DFT results

With HSE06 hybrid DFT, we obtain for the (001) facet of AgSn₂Bi [Cmcm, orthorhombic] (17.1 Å film) a density of states within about 0.2 eV of the Fermi energy of 0.396 states/eV per atom.
Calculations on the (001) facet of CrNi₂ [I4/mmm, tetragonal] (5.3 Å film) with DFT (PBEsol) yield a density of states within about 0.2 eV of the Fermi energy of 1.331 states/eV per atom.
With HISS, we obtain for the (101) facet of Mg₄GaSn [P4/mmm, tetragonal] (15.2 Å film) (remark: doubtful) a density of states within about 0.2 eV of the Fermi energy of 0.301 states/eV per atom.
With r2SCAN meta-GGA, we obtain for HfZr₂ [P6/mmm, hexagonal] a density of states within about 0.2 eV of the Fermi energy of 0.707 states/eV per atom and a mean Fermi speed of 3.769 10⁵ m/s.
With HSE06 hybrid DFT, we obtain for Hf₃Zr₃GaBi₂ [P-62m, hexagonal] a density of states within about 0.2 eV of the Fermi energy of 0.272 states/eV per atom.
Calculations on MgHfNiZn [F-43m, cubic] with DFT (PBEsol) yield a density of states within about 0.2 eV of the Fermi energy of 0.541 states/eV per atom, a mean Fermi speed of 3.975 10⁵ m/s, a Hill shear modulus of 54.00 GPa, an E_VRH of 140.4 GPa, a stiffness matrix element C11 of 160.5 GPa and a stiffness matrix element C12 of 94.98 GPa.
Calculations on the (010) surface of W3Mo2 [Fmmm] (8.9 Å film) with DFT-LDA (remark: doubtful) yield a density of states within about 0.2 eV of the Fermi energy of 0.861 states/eV per atom.
With r2SCAN+D3(BJ)-ATM, we obtain for the (11-20) surface of Rh2Sn3 [P63/mmc] (8.3 Å film) a density of states within about 0.2 eV of the Fermi energy of 0.550 states/eV per atom.
Calculations on the (100) facet of dicobalt germanide (Co₂Ge) [Pnma, orthorhombic] (7.4 Å film) with HSE06 hybrid DFT yield a density of states within about 0.2 eV of the Fermi energy of 0.235 states/eV per atom, a spin polarisation in the vicinity of the Fermi level of 49.57 % and a largest on-site spin moment of 1.972 μ_B.
Calculations on MgInAl [P4/nmm] with OFR2 yield a density of states within about 0.2 eV of the Fermi energy of 0.475 states/eV per atom.
Calculations on the (10-10) facet of Ta₄W₅ [P-3m1, trigonal] (11.7 Å film) with HSE06 hybrid DFT yield a density of states within about 0.2 eV of the Fermi energy of 0.638 states/eV per atom.
With DFT (PBEsol), we obtain for the (100) surface of UBi2 [P4/nmm] (4.4 Å film) (remark: not the ground state; doubtful) a density of states within about 0.2 eV of the Fermi energy of 2.656 states/eV per atom.
With HSE12s, we obtain for the (100) surface of Ti2Ni2Al [P4/mbm] (10.1 Å film) a density of states within about 0.2 eV of the Fermi energy of 0.665 states/eV per atom.
With HSEsol, we obtain for the (001) facet of MgPd₂As [Pnma, orthorhombic] (14.0 Å film) a density of states within about 0.2 eV of the Fermi energy of 0.328 states/eV per atom.
With r2SCAN+SOC, we obtain for the (001) surface of Sc4BBi2 [I4/mmm] (22.4 Å film) a density of states within about 0.2 eV of the Fermi energy of 0.724 states/eV per atom.
Calculations on the (11-20) facet of FeCo₃Pd₂ [P-3m1, trigonal] (7.8 Å film) with r2SCAN meta-GGA yield a density of states within about 0.2 eV of the Fermi energy of 0.760 states/eV per atom, a spin polarisation in the vicinity of the Fermi level of -51.59 % and a largest on-site spin moment of 3.250 μ_B.
With DFT-LDA, we obtain for HfZrS₂Te₂ [C2/m, monoclinic] a density of states within about 0.2 eV of the Fermi energy of 0.154 states/eV per atom.
With HSE06 hybrid DFT, we obtain for CaNiSb2 [P4/nmm] (remark: doubtful) a density of states within about 0.2 eV of the Fermi energy of 0.398 states/eV per atom.
With DFT-LDA, we obtain for the (11-20) facet of BaPdAg₂ [R-3m, rhombohedral] (4.6 Å film) a density of states within about 0.2 eV of the Fermi energy of 0.427 states/eV per atom.
With DFT (PBEsol), we obtain for the (10-10) facet of RhTeS₂ [R-3m, rhombohedral] (10.2 Å film) a density of states within about 0.2 eV of the Fermi energy of 0.384 states/eV per atom.
With r2SCAN meta-GGA, we obtain for a thin film exposing the (0001) face of Pt₃Au₂ (about 12 Å thick ({111} on the underlying cubic axes)) a density of states within about 0.2 eV of the Fermi energy of 0.756 states/eV per atom.
Calculations on Fe₂Pt₂PdNi [Cm, monoclinic] with r2SCAN meta-GGA yield a density of states within about 0.2 eV of the Fermi energy of 0.612 states/eV per atom, a spin polarisation in the vicinity of the Fermi level of -62.35 % and a largest on-site spin moment of 3.449 μ_B.
Calculations on the (11-20) surface of HfTe [P-6m2] (5.5 Å film) with HSEsol yield a density of states within about 0.2 eV of the Fermi energy of 0.532 states/eV per atom.
Calculations on the (010) surface of SrRh2B2 [Fddd] (7.0 Å film) with r2SCAN+D3(BJ)-ATM yield a density of states within about 0.2 eV of the Fermi energy of 0.379 states/eV per atom.
With DFT (PBEsol), we obtain for the (110) surface of Ir3PtGa4 [P4/mmm] (6.2 Å film) a density of states within about 0.2 eV of the Fermi energy of 0.651 states/eV per atom.
Calculations on the (100) facet of tetragonal Heusler FeRh₂Sn (8.2 Å film) with DFT-LDA yield a density of states within about 0.2 eV of the Fermi energy of 1.090 states/eV per atom and a largest on-site spin moment of 3.097 μ_B.
With rVV10, we obtain for a sheet of Fe2Te [P-3m1] (1 layer) a density of states within about 0.2 eV of the Fermi energy of 1.022 states/eV per atom, a spin polarisation in the vicinity of the Fermi level of -33.16 %, a largest on-site spin moment of 2.150 μ_B and an orbital moment of the most magnetic element of 0.044 μ_B.
Calculations on the (110) facet of NiCu₂Zn₃ [P4/mmm, tetragonal] (7.5 Å film) with MS1 (remark: doubtful) yield a density of states within about 0.2 eV of the Fermi energy of 0.475 states/eV per atom.
With HSE06 hybrid DFT, we obtain for the (0001) facet of Ti₂Pd₂Sn [R-3m, rhombohedral] (4.7 Å film) a density of states within about 0.2 eV of the Fermi energy of 0.414 states/eV per atom, a spin polarisation in the vicinity of the Fermi level of 58.20 % and a largest on-site spin moment of 0.723 μ_B.
Calculations on the (110) facet of MgZr₂Mo [P4/mmm, tetragonal] (7.2 Å film) with DFT (PBEsol) yield a density of states within about 0.2 eV of the Fermi energy of 1.126 states/eV per atom.
With HSE06 hybrid DFT, we obtain for the (110) facet of TiNb₂C₂ [C2/c, monoclinic] (17.8 Å film) a density of states within about 0.2 eV of the Fermi energy of 0.384 states/eV per atom.
With r2SCAN+SOC, we obtain for the (11-20) facet of HfTiInN [P-3m1, trigonal] (7.9 Å film) (remark: doubtful) a density of states within about 0.2 eV of the Fermi energy of 0.553 states/eV per atom.